tetragonal Ir2PdZn4 [I4/mmm, No. 139], Pd_i⁰ center, supercell of 28 atoms | OFR2 | mean density of states in a window of roughly ±0.4 eV centred on EF: 0.285 states/eV per atom
trigonal Bi2S2Sb4Te7 [P3m1, No. 156], Va_S⁰ center (3-fold site), supercell of 45 atoms | B3LYP | theoretical width of the largest electronic gap close to EF: 0.500 eV | theoretical energy of the lowest unoccupied state relative to the highest occupied state: 0.500 eV